DFT results

amorphous phase of In-Ga-Zn-O with 2:1:1 cation stoichiometry, Zn atom (bonded to 4 O; 3.78 Å from the defect) at an O vacancy (charge 0; the missing O was bonded to 1 In, 1 Ga and 2 Zn; nearest metals In at 1.5 Å, Ga at 1.8 Å, Zn at 1.8 Å, Zn at 2.8 Å and Ga at 3.7 Å) by r2SCAN (remark: such values missed their lab check; a learned potential made the glass) => quadrupole coupling C_Q of ⁶⁷Zn 12.1 MHz, field-gradient asymmetry η 0.42
amorphous InGaZnO4 of low density (5.53 g/cm³), Zn atom (neighbours O at 1.92, 2.08, 2.11, 2.12 and 2.17 Å; nearest metal Ga at 2.90 Å; 2.27 Å from the defect) at interstitial H (charge +1; as a hydroxyl; nearest metals Zn at 2.3 Å, Zn at 2.4 Å, In at 2.5 Å, Ga at 2.7 Å and Ga at 3.4 Å) by r2SCAN (remark: such values missed their lab check; a learned potential made the glass) => quadrupole coupling C_Q of ⁶⁷Zn -14.3 MHz, field-gradient asymmetry η 0.85
amorphous phase of In-Ga-Zn-O with 1:1:2 cation stoichiometry, Zn atom (bonded to 4 O; 3.88 Å from the defect) at an O vacancy (charge +2; the missing O was bonded to 1 In and 2 Ga; nearest metals In at 2.2 Å, Ga at 3.0 Å, Ga at 3.0 Å, Zn at 3.1 Å and Ga at 3.4 Å) by r2SCAN (remark: such values missed their lab check; a learned potential made the glass) => quadrupole coupling C_Q of ⁶⁷Zn -24.8 MHz, field-gradient asymmetry η 0.83
indium zinc oxide (amorphous, 1 In per 2 Zn), Zn atom (bonded to 4 O; 3.53 Å from the defect) at an O vacancy (charge 0; the missing O was bonded to 2 In and 2 Zn; nearest metals In at 2.0 Å, Zn at 2.0 Å, Zn at 2.1 Å, In at 2.4 Å and Zn at 3.4 Å) by r2SCAN (remark: such values missed their lab check; a learned potential made the glass; it may ionize in a larger cell; the sign means little, as η is near 1) => quadrupole coupling C_Q of ⁶⁷Zn 20.0 MHz, field-gradient asymmetry η 0.92
gallium zinc oxide (amorphous, 2 Ga per 1 Zn), Zn atom (bonded to 4 O at 1.95 to 2.11 Å), defect-free, melt-quenched sample 2 by LAK on r²SCAN geometries (remark: such values missed their lab check; a learned potential made the glass) => quadrupole coupling C_Q of ⁶⁷Zn 24.4 MHz
amorphous In-Ga-Zn oxide (In:Ga:Zn = 1:2:1), Zn atom (bonded to 4 O; 3.43 Å from the defect) at an O vacancy (charge 0; the missing O was bonded to 1 In and 2 Ga; nearest metals Ga at 1.4 Å, In at 1.7 Å, Ga at 2.9 Å, Zn at 3.3 Å and Ga at 3.4 Å) by HSE06 on r²SCAN geometries (remark: such values missed their lab check; a learned potential made the glass; the sign means little, as η is near 1) => quadrupole coupling C_Q of ⁶⁷Zn -22.1 MHz
gallium zinc oxide (amorphous, 1 Ga per 5 Zn), Zn atom (bonded to 4 O at 1.92 to 2.04 Å), defect-free, melt-quenched sample 1 by HSE06 on r²SCAN geometries (remark: such values missed their lab check; a learned potential made the glass) => quadrupole coupling C_Q of ⁶⁷Zn 18.6 MHz
indium zinc oxide (amorphous, 1 In per 3 Zn), Zn atom (neighbours O at 1.93, 1.93 and 2.03 Å; H at 1.60 Å; nearest metal Zn at 2.62 Å; 1.6 Å from the defect) at an O vacancy holding one H (charge +1; as H on metal; the missing O was bonded to 2 In and 2 Zn; nearest metals Zn at 1.8 Å, Zn at 2.3 Å, In at 2.5 Å, In at 2.6 Å and Zn at 2.8 Å) by LAK on r²SCAN geometries (remark: such values missed their lab check; a learned potential made the glass) => quadrupole coupling C_Q of ⁶⁷Zn 15.6 MHz, field-gradient asymmetry η 0.79
amorphous In-Ga-Zn oxide (In:Ga:Zn = 5:1:6), Zn atom (bonded to 4 O; 3.13 Å from the defect) at interstitial H (charge -1; as H on metal; nearest metals Zn at 1.7 Å, In at 2.0 Å, In at 2.8 Å, In at 3.0 Å and Zn at 3.1 Å) by r2SCAN (remark: such values missed their lab check; a learned potential made the glass; usually not the lowest form at this charge) => quadrupole coupling C_Q of ⁶⁷Zn 18.0 MHz, field-gradient asymmetry η 0.85
amorphous phase of In-Ga-Zn-O with 4:1:1 cation stoichiometry, Zn atom (bonded to 4 O; 3.74 Å from the defect) at an O vacancy holding two H (charge +2; as one H on metal and a hydroxyl; the missing O was bonded to 3 In and 1 Ga; nearest metals In at 2.2 Å, In at 2.2 Å, In at 2.3 Å, Ga at 2.4 Å and In at 3.1 Å) by LAK on r²SCAN geometries (remark: such values missed their lab check; a learned potential made the glass) => quadrupole coupling C_Q of ⁶⁷Zn 22.0 MHz
amorphous phase of In-Ga-Zn-O with 3:1:2 cation stoichiometry, Zn atom (neighbours O at 1.97, 1.99 and 1.99 Å; H at 1.63 Å; nearest metal Zn at 2.84 Å; 1.63 Å from the defect) at interstitial H (charge -1; as H on metal; nearest metals Zn at 1.6 Å, Zn at 1.7 Å, Ga at 3.1 Å, In at 3.3 Å and In at 3.3 Å) by HSE06 on r²SCAN geometries (remark: such values missed their lab check; a learned potential made the glass; usually not the lowest form at this charge; the sign means little, as η is near 1) => quadrupole coupling C_Q of ⁶⁷Zn 13.7 MHz, field-gradient asymmetry η 0.87
amorphous phase of In-Ga-Zn-O with 5:1:3 cation stoichiometry, Zn atom (bonded to 4 O; 2.80 Å from the defect) at interstitial H (charge -1; as H on metal; nearest metals In at 1.8 Å, Ga at 2.0 Å, Ga at 2.6 Å, Zn at 2.8 Å and In at 3.4 Å) by HSE06 on r²SCAN geometries (remark: such values missed their lab check; a learned potential made the glass; usually not the lowest form at this charge) => quadrupole coupling C_Q of ⁶⁷Zn 33.1 MHz
amorphous phase of In-Ga-Zn-O with 1:3:2 cation stoichiometry, Zn atom (bonded to 4 O; 3.96 Å from the defect) at an O vacancy (charge 0; the missing O was bonded to 1 In, 1 Ga and 2 Zn; nearest metals Ga at 1.4 Å, Zn at 1.4 Å, In at 2.5 Å, Zn at 2.7 Å and Zn at 3.4 Å) by HSE06 on r²SCAN geometries (remark: such values missed their lab check; a learned potential made the glass) => quadrupole coupling C_Q of ⁶⁷Zn 21.6 MHz
indium zinc oxide (amorphous, 1 In per 5 Zn), Zn atom (bonded to 4 O at 1.95 to 2.10 Å), defect-free, melt-quenched sample 1 by r²SCAN with semicore states (remark: such values missed their lab check; a learned potential made the glass) => quadrupole coupling C_Q of ⁶⁷Zn 31.0 MHz
amorphous phase of In-Ga-Zn-O with 2:1:3 cation stoichiometry, Zn atom (bonded to 4 O and 1 H; to 5 O without the defect; 1.80 Å from the defect) at an O vacancy holding one H (charge -1; as H on metal; the missing O was bonded to 1 In and 2 Zn; nearest metals Zn at 1.9 Å, Zn at 2.2 Å, In at 2.4 Å, In at 2.8 Å and Zn at 3.1 Å) by LAK on r²SCAN geometries (remark: such values missed their lab check; a learned potential made the glass; it may ionize in a larger cell; metals trap two of the electrons, and in HSE06 such forms are almost never as stable as charge +1) => quadrupole coupling C_Q of ⁶⁷Zn -21.9 MHz